{"formula": "tetragonal MoK2Cl6", "sg": "I4/mmm, tetragonal", "xc": "DFT-LDA", "absorption length at 30.4 nm (TDDFT) [nm]": 60.9, "absorption length at 58.4 nm (TDDFT) [nm]": 9.6, "TDDFT reflectance at 30.4 nm [%]": 0.34, "TDDFT reflectance at 58.4 nm [%]": 7.8, "absorption length ratio L_abs(30.4 nm)/L_abs(58.4 nm)": 6.4}
{"formula": "tetragonal ZrLu2Sb2", "sg": "P4/nmm, tetragonal", "xc": "r²SCAN+rVV10", "mean atomic volume [Å3/atom]": 25.7}
{"formula": "trigonal Cu15Mg6Li15Sb4", "sg": "P-3m1, trigonal", "xc": "DFT (PBEsol)", "formation energy from the elements [eV atom⁻¹]": -0.31}
{"formula": "monoclinic Sr3As2O2Te4", "sg": "C2, monoclinic", "xc": "r²SCAN+rVV10", "mass per unit volume [g/cm³]": 5.31, "E_hull (compound itself excluded from the hull) [meV atom⁻¹]": 83, "crystal binding energy relative to isolated atoms [eV atom⁻¹]": 4.03}
{"formula": "rhombohedral Sn4CdTe5", "sg": "R-3m, rhombohedral", "xc": "r²SCAN+rVV10", "mass per unit volume [g/cm³]": 6.59, "E_hull (compound itself excluded from the hull) [meV atom⁻¹]": 25, "crystal binding energy relative to isolated atoms [eV atom⁻¹]": 3.08, "DOS at E_F [per eV per atom]": 0.01}
{"formula": "hexagonal ordered Sr0.5Ca0.5Cu", "sg": "P-6m2, hexagonal", "xc": "r²SCAN+rVV10", "formation energy from the elements [eV atom⁻¹]": -0.06}
{"formula": "orthorhombic TeO2", "sg": "P212121, orthorhombic", "xc": "G0W0 with spin-orbit coupling", "theoretical E_gap [eV]": 4.60, "lab value": "TeO2 (amorphous): optical gap = 3.79 eV (bulk glass)"}
{"formula": "Na4Cr2O8·3H2O", "sg": "Fdd2", "xc": "r2SCAN meta-GGA", "remark": "without LO-TO splitting", "maximum zone-center phonon frequency (no LO-TO splitting) [1/cm]": 3588}
{"formula": "monoclinic CsAsO2", "sg": "Cc, monoclinic", "xc": "r²SCAN+rVV10", "mass per unit volume [g/cm³]": 4.55, "E_hull (compound itself excluded from the hull) [meV atom⁻¹]": 12, "crystal binding energy relative to isolated atoms [eV atom⁻¹]": 4.04}
{"formula": "orthorhombic GaSbO4", "sg": "Pmn21, orthorhombic", "xc": "HSE06 hybrid DFT", "theoretical E_gap [eV]": 2.32}
{"formula": "monoclinic Y2SrTe4", "sg": "P2/m, monoclinic", "xc": "r²SCAN+rVV10", "mass per unit volume [g/cm³]": 5.05, "E_hull (compound itself excluded from the hull) [meV atom⁻¹]": 17, "crystal binding energy relative to isolated atoms [eV atom⁻¹]": 4.71}
{"formula": "D022-TiGa3", "sg": "I4/mmm", "xc": "linear response in r²SCAN", "λ_ep": 0.23}